Simulation summary

According to r²SCAN, the Fe-Ni-Pt compound FeNi₂Pt in I4/mmm has a shortest Fe–Ni bond length of 2.58 Å and a shortest Ni–Pt bond length of 2.58 Å. At the r2SCAN+U+rVV10 level, potassium bismuth vanadium chloride (KBiVCl₆) in P3̄1c shows an in-plane (ab) electron effective mass of 5.2 m0 and an electron m* (∥ c) of 6.2 m0. According to r²SCAN, Hf₂ON₂ in P1 has a shortest Hf–N bond length of 2.07 Å and a shortest Hf–O bond length of 2.11 Å. At the r2SCAN+rVV10 level, indium gallium bromide (InGaBr₃) in P2₁/c shows an indium electric field gradient (Vzz) of 2.80 ×10²¹ V/m², an asymmetry parameter of the electric field gradient at In of 0.74, an absolute value of the nuclear quadrupole coupling constant of indium of 52.3 MHz, a highest zero-field quadrupole resonance frequency of the In nuclei of 8.31 MHz, a gallium electric field gradient (Vzz) of -9.16 ×10²¹ V/m² and an asymmetry parameter of the electric field gradient at Ga of 0.17. At the HSE06 level, Rb4CdF6 in R-3c shows a calculated smallest direct gap of 6.75 eV and a calculated E_gap with SO coupling of 6.69 eV. According to r²SCAN, the Y-Sc-Ru compound YScRu₄ in F4̄3m has an Y-4d N(EF) per eV per Y atom of 0.23, a Sc-3d N(EF) per eV per Sc atom of 0.27 and a Ru-4d N(EF) per eV per Ru atom of 1.06. At the r²SCAN level, Bi14WO24 in I4/m shows an electron occupation of the 6s subshell per bismuth atom of 1.7, a bismuth 6s band centre (filled states only, Fermi level at zero) of -8.06 eV, an electron occupation of the 6p subshell per bismuth atom of 1.4, a bismuth 6p band centre (filled states only, Fermi level at zero) of -3.40 eV, an electron occupation of the 5d subshell per tungsten atom of 3.4 and a tungsten 5d band centre (filled states only, Fermi level at zero) of -3.62 eV. According to r²SCAN, IrPTe in P2₁3 has an avg. Bader vol. (Ir) of 18.4 Å3, an avg. Bader vol. (P) of 15.9 Å3 and an avg. Bader vol. (Te) of 21.4 Å3. At the r²SCAN level, the Ti-Fe-Co compound Ti₂FeCo in Fm3̄m (remark: metallic, and in good metals electrons carry most of the heat) shows a K/G of 1.70, a P-wave velocity VP of 6.38 km/s, a transverse sound velocity of 3.66 km/s, a Debye velocity of 4.07 km/s, a TD of 512 K and a minimal lattice thermal conductivity (k_min) of 1.4 W m⁻¹ K⁻¹. At the r2SCAN+U level, lanthanum nickel plutonium oxide (La₂NiPuO₈) in P1̄ shows an electron effective mass mn* (density of states) of 1.1 m0, a CB effective density of states at room temperature of 2.8e+19 cm^-3, a spacing of the two lowest conduction bands in the spin channel of the CBM of 0.44 eV, an energy of the opposite-spin conduction band minimum above the CBM of 0.40 eV, an effective mass (holes) of 4.4 m0 and a mdh* of 5.7 m0. According to r²SCAN, the Zr-Rh-Ga compound ZrRhGa in P6₃/mmc has a ħω_p of 4.76 eV, an rms band velocity at the Fermi level of 4.76 ×10⁵ m/s, a ρλ of 11.5 ×10⁻¹⁶ Ω m², a lowest plasma frequency ωp of 4.17 eV, an ωp,max of 5.74 eV and a ρλ product along the best axis of 7.77 ×10⁻¹⁶ Ω m². According to r²SCAN, Pd3InP in P1 has an electron occupation of the 3p subshell per phosphorus atom of 3.5 and a phosphorus 3p band centre (filled states only, Fermi level at zero) of -4.65 eV. According to r2SCAN+U, Mn2P3O10 in P21/m has a site-projected magnetic moment of Mn of 3.81 μB. At the r²SCAN level, the Sr-Ca-Mg compound Sr₄Ca₄Mg in I4/mmm shows a ρλ along the worst axis of 23.0 ×10⁻¹⁶ Ω m². According to r²SCAN, the Zr-Ag-Ga compound ZrAgGa in P6̄2m has an average Zr Bader charge of 1.49 e, an average Ag Bader charge of -0.73 e and an average Ga Bader charge of -0.76 e. At the HSE06 level, rubidium protactinium uranium sulfide (Rb₄PaU₃S₈) in R3̄m shows a calculated energy band gap of 0.00 eV.